Calculated properties

Compound & Theory & Remark & Result \\
\hline
a-Al$_{2}$O$_{3}$ with a largely disordered LuMo overlayer, with 2 O/nm² at the interface & r²SCAN & a learned potential made the glass; this method failed its lab check & effective metal work function 3.388 eV \\
Sb3Cd on amorphous ZrO2 & r²SCAN & a learned potential made the glass; this method failed a lab check: effective work function on HfO₂ & effective metal work function 4.347 eV \\
a-HfSiO$_{4}$ with a crystalline AlMo overlayer, with 7 O/nm² at the interface & r²SCAN & a learned potential made the glass; this method failed its lab check & effective metal work function 4.138 eV \\
crystalline W3ZrN4 on amorphous Al2O3 & r²SCAN & a learned potential made the glass; this method failed its lab check & effective metal work function 4.730 eV \\
a-ZrO$_{2}$ with a crystalline CrNb overlayer, with 7 O/nm² at the interface & r²SCAN & a learned potential made the glass; this method failed its lab check & effective metal work function 4.050 eV \\
a-Al$_{2}$O$_{3}$ with an InSi$_{3}$ overlayer & r²SCAN & a learned potential made the glass; this method failed a lab check: effective work function on HfO₂ & effective metal work function 4.125 eV \\
a-HfO$_{2}$ with a largely disordered LuPd overlayer, with 4.5 O/nm² at the interface & r²SCAN & a learned potential made the glass; this method failed its lab check & effective metal work function 3.461 eV \\
a-SiO$_{2}$ with a La$_{3}$Ni overlayer & r²SCAN & a learned potential made the glass & effective metal work function 3.112 eV; vacuum WF of the gate electrode with the dielectric removed 2.632 eV \\
a-SiO$_{2}$ with a Lu$_{3}$Sn overlayer & r²SCAN & a learned potential made the glass & effective metal work function 3.502 eV; vacuum WF of the gate electrode with the dielectric removed 3.023 eV \\
a-HfO$_{2}$ with a crystalline MoScN$_{2}$ overlayer, with 7 O/nm² at the interface & r²SCAN & a learned potential made the glass; this method failed its lab check & effective metal work function 4.118 eV \\
a-Al$_{2}$O$_{3}$ with a largely disordered Ru$_{3}$Pb overlayer, with 4.5 O/nm² at the interface & r²SCAN & a learned potential made the glass; this method failed its lab check & effective metal work function 5.441 eV \\
a-HfO$_{2}$ with a crystalline NbTaC$_{2}$ overlayer, with 7 O/nm² at the interface & r²SCAN & a learned potential made the glass; this method failed its lab check & effective metal work function 4.110 eV \\
a-ZrO$_{2}$ with a crystalline HfN overlayer, with 7 O/nm² at the interface & r²SCAN & a learned potential made the glass; this method failed its lab check & effective metal work function 3.978 eV \\
crystalline TaW on amorphous Al2O3 & r²SCAN & a learned potential made the glass; this method failed its lab check & effective metal work function 4.037 eV \\
a-ZrO$_{2}$ with a largely disordered Y$_{3}$Ru overlayer, with 2 O/nm² at the interface & r²SCAN & a learned potential made the glass; this method failed its lab check & effective metal work function 3.661 eV \\
crystalline TiW on amorphous ZrO2 with 7 O/nm² between them & r²SCAN & a learned potential made the glass; this method failed its lab check & effective metal work function 4.010 eV \\